{"formula": "Ba3CaSi2", "sg": "Ibam, no. 72", "case": "(011) slab, outermost layer Si, subsurface Ba, from the bulk band edges", "xc": "r²SCAN", "IP [eV]": 2.75}